formula, symmetry, case, theory, remark, result
bare amorphous InGaZnO4, -, "O atom (bonded to H and C, and to Ga of the surface; donating an H bond to O) of intact adsorbed hexafluoroacetylacetone (enol), coverage 0.86 per nm²", HSE06 ΔSCF on r2SCAN+rVV10 geometries, "not checked against measurements; one small patch, and a learned potential made the glass; at best metastable, as a reacted form is lower; a bond of the surface opens", core-level O 1s binding-energy shift (relative to O bonded to H and C in gaseous Hhfac) -1.29 eV
amorphous Hf0.5Zr0.5O2 on amorphous SiO2, -, O atom (bonded to 2 Si at 1.63 Å with an angle of 130°; 5.9 Å into the amorphous SiO2 from the interface) in a stack, HSE06 ΔSCF, atoms' shifts narrowly missed their lab check; one small model of the interface; includes this model's interface dipole, EB − ⟨EB⟩ for O 1s (average taken inside the amorphous Hf0.5Zr0.5O2) 2.00 eV
a-SiO2 with OH coverage of 4.1 nm⁻², -, "O atom (in a molecule with no bond to the surface; bonded to C and Si; accepting an H bond from O) of intact adsorbed (3-aminopropyl)triethoxysilane, areal coverage of 0.69 per square nanometer", PBEsol ΔSCF on r2SCAN+rVV10 geometries, "not checked against measurements; one small patch, and a learned potential made the glass; the surface is metastable, as it has a lower form", core-level O 1s binding-energy shift (relative to O bonded to C and Si in gaseous APTES) 0.90 eV
amorphous indium gallium zinc oxide with an atomic ratio of In:Ga:Zn = 5:1:3, -, "O atom (of a hydroxyl; neighbours In at 2.14 Å (which has 5 O), In at 2.20 Å (6 O), In at 2.60 Å (5 O); H at 1.000 Å; 1.0 Å from the defect) at an O vacancy holding two H (charge +2; as one H on metal and a hydroxyl; the missing O was bonded to 3 In and 1 Zn; nearest metals In at 2.1 Å, In at 2.1 Å, In at 2.6 Å, Zn at 2.7 Å and In at 3.6 Å)", r2SCAN ΔSCF, "a learned potential made the glass; includes a lasting rearrangement of the glass; without the cell's charged background, about 0.2 eV higher per unit of positive charge", "O 1s chemical shift in binding energy, referenced to the average of all O sites in the defect-free film 0.97 eV"
clean RuAl(110) slab, -, "O atom (bonded to 2 H, and to Ru of the surface) of intact adsorbed H2O, areal coverage of 1.00 per square nanometer", PBEsol ΔSCF on r2SCAN+rVV10 geometries, not checked against measurements, "O 1s chemical shift from oxygen bonded to 2 H in the free H2O molecule, vacuum-referenced by adding the adsorbate-free surface's work function -1.64 eV"
a-Al2O3 with OH coverage of 7.2 nm⁻², -, "O atom (bonded to O and Al of the surface; accepting an H bond from O) of adsorbed atomic O, areal coverage of 0.90 per square nanometer", HSE06 ΔSCF on r2SCAN+rVV10 geometries, "not checked against measurements; one small patch, and a learned potential made the glass; the surface is metastable, as it has a lower form; at best metastable, as a reacted form is lower; a bond of the surface opens; less sure, as electrons probably drifted into a level that the hole pulls down", shift in O 1s core ionisation energy relative to oxygen attached to 2 H in H2O gas -2.21 eV
SiO2 on polar-face Al0.25Ga0.75N, -, O atom (bonded to 2 Si at 1.71 to 1.73 Å and 1 Ga at 2.22 Å; 1.4 Å into the amorphous SiO2 from the interface at the metal face (0001) of Al0.25Ga0.75N) in a stack, r2SCAN ΔSCF on HSE06 geometries, atoms' shifts narrowly missed their lab check; one small model of the interface, EB − ⟨EB⟩ for O 1s (average taken inside the amorphous SiO2) 0.35 eV
monoclinic HfO2(010) between TiN(001) electrodes with 7.5 more O per nm², -, O atom (bonded to 3 Hf at 1.99 to 2.23 Å; 2.2 Å from the defect's centre; 3.8 Å into the monoclinic HfO2(010) from the electrode's outer plane) at an O vacancy (1.6 Å into the monoclinic HfO2(010) from the electrode's outer plane) in a stack, LAK ΔSCF on r2SCAN geometries, atoms' shifts narrowly missed their lab check; one small model of the interface; a lower structure may be missing, XPS binding-energy shift of O 1s from the same atom's defect-free value 0.51 eV
amorphous Ga-Zn oxide (Ga:Zn = 2:1), -, "O atom (neighbours Ga at 1.86 Å (which has 4 O), Ga at 1.91 Å (5 O), Ga at 1.98 Å (4 O); 2.23 Å from the defect) at an O vacancy holding one H (charge +1; as H on metal; the missing O was bonded to 3 Ga; nearest metals Ga at 1.8 Å, Ga at 2.0 Å, Ga at 2.3 Å, Zn at 3.2 Å and Ga at 3.3 Å)", r2SCAN ΔSCF, "not checked against measurements; a learned potential made the glass; without the cell's charged background, about 0.2 eV higher per unit of positive charge", "O 1s chemical shift in binding energy, referenced to the average of all O sites in the defect-free film 0.60 eV"
As-terminated In0.5Ga0.5As(001) capped with Al2O3, -, O atom (bonded to 3 Al at 1.77 to 1.90 Å; 1.6 Å into the amorphous Al2O3 from the interface) in a stack, PBEsol ΔSCF on HSE06 geometries, atoms' shifts narrowly missed their lab check; one small model of the interface; the alloy is an ordered stand-in, EB − ⟨EB⟩ for O 1s (average taken inside the amorphous Al2O3) -0.54 eV; initial-state (IS) term of the O 1s core-level shift (CLS) with the mean line inside the amorphous Al2O3 taken as zero -0.26 eV; O 1s final-state shift vs. the mean BE inside the a-Al2O3 layer -0.28 eV
HfO2 on Al2O3 (both amorphous), -, O atom (bonded to 1 Al at 1.75 Å and 2 Hf at 2.08 to 2.13 Å; 2.1 Å from the defect's centre; 0.6 Å into the amorphous Al2O3 from the interface) at an O vacancy (charge +2; 1.9 Å into the amorphous Al2O3 from the interface) in a stack, HSE06 ΔSCF, atoms' shifts narrowly missed their lab check; one small model of the interface; includes a wider rearrangement of the stack; the band offset between the layers probably has the wrong sign, O 1s chemical shift from the average binding energy in the bulk-like region of the amorphous HfO2 in the absence of the defect 0.77 eV
amorphous indium gallium zinc oxide with an atomic ratio of In:Ga:Zn = 2:1:3, -, "O atom (neighbours Ga at 1.84 Å (which has 4 O), Zn at 1.92 Å (2 O), Zn at 2.08 Å (5 O), Zn at 2.18 Å (4 O); 3.16 Å from the defect) at an O vacancy holding two H (charge 0; as two H on metals; the missing O was bonded to 1 In and 2 Zn; nearest metals Zn at 2.2 Å, In at 2.2 Å, Zn at 2.4 Å, In at 2.9 Å and Zn at 3.2 Å)", HSE06 ΔSCF on r2SCAN geometries, not checked against measurements; a learned potential made the glass, "O 1s chemical shift in binding energy, referenced to the average of all O sites in the defect-free film 0.43 eV"
amorphous HfO2 sandwiched between TaN(001) electrodes with 4.8 additional O atoms/nm², -, O atom (bonded to 3 Hf at 2.09 to 2.15 Å; 1.9 Å from the defect's centre; 4.3 Å into the amorphous HfO2 from the electrode's outer plane) at an O vacancy (3.8 Å into the amorphous HfO2 from the electrode's outer plane) in a stack, r2SCAN ΔSCF, "atoms' shifts narrowly missed their lab check; one small model of the interface; the stack has a lower, rebuilt form; the shift's zero is unsure by a few tenths of an eV", O 1s XPS peak shift toward higher binding energy relative to the mean line of defect-free a-HfO2 at 3–5.5 Å from the metal 0.72 eV
amorphous indium gallium zinc oxide with an atomic ratio of In:Ga:Zn = 3:1:1, -, O atom (of those within 4 Å) whose 1s level changes most at an O vacancy (charge 0), LAK ΔSCF on r2SCAN geometries, not checked against measurements; a learned potential made the glass; some sites may ionize in a larger cell; some sites include a lasting rearrangement of the glass, "O 1s ⟨ΔEb⟩ over 16 sites (zero at the mean O binding energy of the film without defects) 0.15 eV; minimum ΔEB(O 1s) over 16 sites, referenced to the mean for O in the defect-free film -0.58 eV; O 1s chemical shift with respect to the average O 1s binding energy in the defect-free film, highest of 16 sites 0.82 eV; site-to-site variation (1σ) in the O 1s core-level shift across 16 sites 0.42 eV; average O 1s chemical shift for oxygen bonded to 3 In (3 sites, relative to the mean oxygen binding energy in the defect-free film) -0.43 eV; average O 1s BE shift for the 3 sites with 3 In and 1 Ga nearest neighbors (vs. the O mean in the defect-free film) 0.55 eV"
monoclinic HfO2, P21/c, "P on O's site, charge -1, on the O site with 3 Hf at 2.04 to 2.14 Å, atom: O with 3 Hf at 2.07 to 2.16 Å and 1 O at 2.67 Å, 2.7 Å from the defect", r2SCAN ΔSCF, such values missed their lab check, O 1s BE shift referenced to the same crystallographic site in the pristine host -0.65 eV; O 1s binding energy minus its site-averaged value in the defect-free lattice -0.90 eV; initial-state contribution to the O 1s core-level shift relative to the same site in the perfect crystal -0.44 eV; ΔEB(O 1s) due to final-state effects (vs. the same site in the pristine host) -0.21 eV
amorphous indium gallium zinc oxide with an atomic ratio of In:Ga:Zn = 10:1:1, -, O atom (of those within 4 Å) whose 1s level changes most at an O vacancy holding one H (charge -1; with two electrons trapped on metals), HSE06 ΔSCF on r2SCAN geometries, "not checked against measurements; a learned potential made the glass; without the cell's charged background, about 0.2 eV higher per unit of positive charge; most sites may ionize in a larger cell; some sites include a lasting rearrangement of the glass; most sites are probably less stable than at charge +1", "O 1s ⟨ΔEb⟩ over 9 sites (zero at the mean O binding energy of the film without defects) -0.24 eV; minimum ΔEB(O 1s) over 9 sites, referenced to the mean for O in the defect-free film -0.80 eV; O 1s chemical shift with respect to the average O 1s binding energy in the defect-free film, highest of 9 sites 0.33 eV"
amorphous ZrO2 sandwiched between TiN(001) electrodes with 5.2 additional O atoms/nm², -, O atom (bonded to 2 Zr at 1.91 to 2.00 Å with an angle of 160°; 4.3 Å into the amorphous ZrO2 from the electrode's outer plane) in a stack, r2SCAN ΔSCF, atoms' shifts narrowly missed their lab check; one small model of the interface; the shift's zero is unsure by a few tenths of an eV, "O 1s core-electron binding energy shift (ΔCEBE), zeroed at the mean for amorphous ZrO2 lying 3 to 5.5 Å from the metal -0.51 eV"
bare Ge(100) in the p(2×2) buckled-dimer reconstruction, -, "O atom (bonded to H and C; donating an H bond to O) of intact adsorbed acetylacetone (enol), areal coverage of 0.78 per square nanometer", HSE06 ΔSCF on r2SCAN+rVV10 geometries, not checked against measurements, core-level O 1s binding-energy shift (relative to O bonded to H and C in gaseous Hacac) -1.99 eV
clean Ru(0001), -, "O atom (bonded to C, and to 2 Ru of the surface) of intact adsorbed benzaldehyde, areal coverage of 0.99 per square nanometer", RPBE ΔSCF on r2SCAN+rVV10 geometries, not checked against measurements, "core-level O 1s binding-energy shift (relative to O bonded to C in gaseous benzaldehyde, after adding the adsorbate-free surface's work function) -1.89 eV"
model of the nitrided Si(001)–SiO2 interface, -, "O atom (bonded to 2 Si at 1.62 to 1.66 Å with an angle of 144°; 3.2 Å from the defect's centre; 1.7 Å into the amorphous SiO2 from the interface) at a Si dangling bond (backed by three Si, a model of the Pb1 centre) (charge -1; 0.3 Å into the Si from the interface) in a stack", PBEsol ΔSCF on HSE06 geometries, atoms' shifts narrowly missed their lab check; one small model of the interface, "O 1s chemical shift from the average binding energy in the bulk-like region of the amorphous SiO2 in the absence of the defect -1.23 eV; ΔE_init(O 1s) relative to the mean binding energy inside defect-free a-SiO2 -0.59 eV; final-state term in ΔEB(O 1s), taking the interior mean of the defect-free amorphous SiO2 as zero -0.64 eV"
amorphous oxide of In and Ga in the atomic ratio 1:2, -, O atom (of those within 4 Å) whose 1s level changes most at an O vacancy (charge 0), HSE06 ΔSCF on r2SCAN geometries, not checked against measurements; a learned potential made the glass; some sites include a lasting rearrangement of the glass, "O 1s ⟨ΔEb⟩ over 9 sites (zero at the mean O binding energy of the film without defects) -0.21 eV; minimum ΔEB(O 1s) over 9 sites, referenced to the mean for O in the defect-free film -1.12 eV; O 1s chemical shift with respect to the average O 1s binding energy in the defect-free film, highest of 9 sites 0.59 eV; site-to-site variation (1σ) in the O 1s core-level shift across 9 sites 0.48 eV; average O 1s BE shift for the 3 sites with 2 In and 1 Ga nearest neighbors (vs. the O mean in the defect-free film) -0.61 eV; average O 1s BE shift for the 3 sites with 1 In and 2 Ga nearest neighbors (vs. the O mean in the defect-free film) -0.17 eV"
Al2O3 on InGa3Zn2O8 (both amorphous), -, O atom (bonded to 3 Al at 1.75 to 1.96 Å; 2.3 Å from the defect's centre; 5.4 Å into the amorphous Al2O3 from the interface) at an O vacancy (charge +2; 5.2 Å into the amorphous Al2O3 from the interface) in a stack, HSE06 ΔSCF, atoms' shifts narrowly missed their lab check; one small model of the interface, XPS binding-energy shift of O 1s from the same atom's defect-free value 0.97 eV
amorphous indium gallium zinc oxide with an atomic ratio of In:Ga:Zn = 2:1:1, -, "O atom (of a hydroxyl; neighbours Zn at 2.04 Å (which has 4 O), In at 2.14 Å (6 O), Ga at 2.18 Å (5 O); H at 1.022 Å; 1.02 Å from the defect) at interstitial H (charge +1; as a hydroxyl; nearest metals Zn at 2.4 Å, Ga at 2.5 Å, In at 2.6 Å, In at 2.7 Å and In at 2.7 Å)", r2SCAN ΔSCF, "a learned potential made the glass; without the cell's charged background, about 0.2 eV higher per unit of positive charge", "O 1s chemical shift in binding energy, referenced to the average of all O sites in the defect-free film 1.36 eV"
baddeleyite (zirconium oxide), -, "Va_O-H_i associate, charge -1, on the O site with 4 Zr at 2.15 to 2.27 Å, atom: O with 4 Zr at 2.12 to 2.29 Å, 2.3 Å from the defect", PBEsol ΔSCF on r2SCAN geometries, such values missed their lab check, O 1s BE shift referenced to the same crystallographic site in the pristine host -0.39 eV; O 1s binding energy minus its site-averaged value in the defect-free lattice -0.17 eV